Calculated properties

Crystal & Symmetry & System & Theory & Remark & Result \\
\hline
Cs₂InAgCl₆ double perovskite & - & with the lattice vectors of Cs₂GdAgCl₆ & PBEsol & - & ⟨d$_{NN}$⟩ 2.819 Å; mean distance between the indium site and the 6 closest atoms 2.563 Å \\
Zn2NF & - & sheet & PBE & - & ⟨d$_{NN}$⟩ 1.989 Å; thickness between the outermost atoms 3.097 Å; cell parameter a 3.371 Å; mean distance between the fluorine site and the 3 closest atoms 2.146 Å \\
WNbC & R3m & on the lattice of WMoC & PBEsol & - & ⟨d$_{NN}$⟩ 2.097 Å; mean distance between the niobium site and the 3 closest atoms 2.129 Å \\
HgGa$_2$ & I4/mcm & lattice fixed to that of AuGa$_2$ & PBE & - & ⟨d$_{NN}$⟩ 2.603 Å; mean distance between the mercury site and the 10 closest atoms 2.812 Å \\
IrCo$_3$Si$_4$ & R3 & shear strain of +4.5% between the [0001] and [1$\bar{1}$00] directions & r2SCAN & - & ⟨d$_{NN}$⟩ 2.308 Å; distance from cobalt to the closest atom in its first coordination shell 2.275 Å; maximum first-shell Co–neighbour separation r$_{max}$ 2.835 Å \\
LiNi4Au2Cd & Pmmm & on the lattice of LiPt4Au2Cd & LDA & - & ⟨d$_{NN}$⟩ 2.684 Å; mean distance between the nickel site and the 12 closest atoms 2.790 Å \\
Hf$_2$MoSi$_6$ & I4/mmm & lattice fixed to that of W$_2$MoSi$_6$ & r2SCAN & - & ⟨d$_{NN}$⟩ 2.505 Å; mean distance between the hafnium site and the 10 closest atoms 2.659 Å \\
CdSnO$_3$ & R32 & uniaxially strained by +2.25% along [1$\bar{1}$00], zero transverse strain & PBEsol & - & ⟨d$_{NN}$⟩ 2.124 Å; distance from oxygen to the closest atom in its first coordination shell 2.074 Å; maximum first-shell O–neighbour separation r$_{max}$ 2.221 Å \\
MoSTe & R3m & +3% biaxial strain in the (0001) plane, other dimensions held & PBE+D3(BJ) & - & ⟨d$_{NN}$⟩ 2.539 Å; distance from molybdenum to the closest atom in its first coordination shell 2.446 Å; maximum first-shell Mo–neighbour separation r$_{max}$ 2.724 Å \\
Hg$_6$ZnSeTe$_6$ & R3m & uniaxially strained by +2% along [0001], zero transverse strain & PBEsol & - & ⟨d$_{NN}$⟩ 2.777 Å; distance from zinc to the closest atom in its first coordination shell 2.657 Å; maximum first-shell Zn–neighbour separation r$_{max}$ 2.680 Å \\
ordered In$_{0.5}$Sc$_{0.5}$N & Cm & lattice fixed to that of InGaN$_2$ & PBEsol & - & ⟨d$_{NN}$⟩ 2.033 Å; mean distance between the scandium site and the 4 closest atoms 2.021 Å \\
KScCo$_2$O$_6$ & P4/mmm & lattice fixed to that of KYCo$_2$O$_6$ & PBEsol & - & ⟨d$_{NN}$⟩ 1.997 Å; mean distance between the scandium site and the 12 closest atoms 2.506 Å \\
petedunnite (CaZnSi2O6) & C2/c & +2.25% shear strain between [100] and [010] & r2SCAN & - & ⟨d$_{NN}$⟩ 1.727 Å; distance from oxygen to the closest atom in its first coordination shell 1.590 Å; maximum first-shell O–neighbour separation r$_{max}$ 1.689 Å \\
TaMnP & P4/nmm & lattice fixed to that of VMnP & PBE & - & ⟨d$_{NN}$⟩ 2.350 Å; mean distance between the tantalum site and the 9 closest atoms 2.619 Å \\
Mg$_2$Cd$_3$SeTe$_4$ & Cm & uniaxially strained by +3% along [010], zero transverse strain & PBE & - & ⟨d$_{NN}$⟩ 2.789 Å; distance from cadmium to the closest atom in its first coordination shell 2.729 Å; maximum first-shell Cd–neighbour separation r$_{max}$ 2.892 Å \\
ordered Zn$_{0.5}$Hg$_{0.5}$I$_2$ & P$\bar{4}$m2 & (001) in-plane biaxial strain of +2.4%, no out-of-plane cell relaxation & PBE+D3(BJ) & - & ⟨d$_{NN}$⟩ 2.755 Å; distance from zinc to the closest atom in its first coordination shell 2.671 Å; maximum first-shell Zn–neighbour separation r$_{max}$ 2.671 Å \\
ScGeGaTe4 & - & sheet & PBEsol & - & ⟨d$_{NN}$⟩ 2.776 Å; thickness between the outermost atoms 10.85 Å; cell parameter a 3.967 Å; mean distance between the gallium site and the 6 closest atoms 2.799 Å \\
YLaSi$_2$O$_7$ & C2 & lattice fixed to that of YLuSi$_2$O$_7$ & PBEsol & - & ⟨d$_{NN}$⟩ 1.728 Å; mean distance between the lanthanum site and the 6 closest atoms 2.360 Å \\
TiSnSSe$_3$ & - & atomically thin sheet, ε = +3% along the shortest lattice translation, zero transverse strain & r2SCAN & - & ⟨d$_{NN}$⟩ 2.548 Å; thickness between the outermost atoms 3.070 Å; distance from sulfur to the closest atom in its first coordination shell 2.388 Å; maximum first-shell S–neighbour separation r$_{max}$ 2.625 Å \\
AlAsO$_4$ & P3$_1$21 & lattice fixed to that of AlPO$_4$ & PBE & - & ⟨d$_{NN}$⟩ 1.712 Å; mean distance between the arsenic site and the 4 closest atoms 1.704 Å \\
Cd$_3$SnS$_2$Se$_2$ & P3m1 & lattice fixed to that of Cd$_3$ZnS$_2$Se$_2$ & PBE & - & ⟨d$_{NN}$⟩ 2.542 Å; mean distance between the tin site and the 4 closest atoms 2.806 Å \\
SnPbSi & Pm & lattice fixed to that of SnGeSi & PBE & - & ⟨d$_{NN}$⟩ 2.791 Å; mean distance between the lead site and the 4 closest atoms 3.174 Å \\
LaZn2AlAs & P4/nmm & on the lattice of LaZn2InAs & PBE & - & ⟨d$_{NN}$⟩ 2.755 Å; mean distance between the aluminum site and the 5 closest atoms 2.648 Å \\
SnCd4S4Se & R3m & on the lattice of SnGe4S4Se & rev-vdW-DF2 & - & ⟨d$_{NN}$⟩ 2.764 Å \\
BiAlPAs & P3m1 & lattice fixed to that of InAlPAs & PBE & - & ⟨d$_{NN}$⟩ 2.477 Å; mean distance between the bismuth site and the 4 closest atoms 2.758 Å \\
filled skutterudite LaRu$_4$P$_{12}$ & - & (001) in-plane biaxial strain of -1.5%, no out-of-plane cell relaxation & PBEsol & - & ⟨d$_{NN}$⟩ 2.321 Å; distance from phosphorus to the closest atom in its first coordination shell 2.255 Å; maximum first-shell P–neighbour separation r$_{max}$ 2.331 Å \\
InTeI & P21/c & on the lattice of AuTeI & r2SCAN+D3(BJ) & - & ⟨d$_{NN}$⟩ 2.833 Å; mean distance between the indium site and the 4 closest atoms 2.846 Å \\
Rb$_2$MnS$_2$ & Ibam & lattice fixed to that of Rb$_2$MnSe$_2$ & PBE & - & ⟨d$_{NN}$⟩ 2.896 Å; mean distance between the sulfur site and the 2 closest atoms 2.482 Å \\
NiO & Fm-3m & +2.4% biaxial strain in the (001) plane, other dimensions held & PBE & not the ground state & ⟨d$_{NN}$⟩ 2.103 Å; distance from nickel to the closest atom in its first coordination shell 2.103 Å; maximum first-shell Ni–neighbour separation r$_{max}$ 2.153 Å \\
ReO3 & P6322 & +3% biaxial strain in the (0001) plane, other dimensions held & PBEsol & - & ⟨d$_{NN}$⟩ 1.909 Å; distance from rhenium to the closest atom in its first coordination shell 1.909 Å; maximum first-shell Re–neighbour separation r$_{max}$ 1.909 Å \\
Tl$_2$CdGeTe$_4$ & I$\bar{4}$2m & uniaxially strained by +2% along [001], zero transverse strain & PBEsol & - & ⟨d$_{NN}$⟩ 2.865 Å; distance from germanium to the closest atom in its first coordination shell 2.630 Å; maximum first-shell Ge–neighbour separation r$_{max}$ 2.630 Å \\
TiVO$_4$ & - & atomically thin sheet, strained +0.8% along both in-plane axes & PBEsol & - & ⟨d$_{NN}$⟩ 1.939 Å; thickness between the outermost atoms 1.917 Å; distance from titanium to the closest atom in its first coordination shell 1.954 Å; maximum first-shell Ti–neighbour separation r$_{max}$ 1.974 Å \\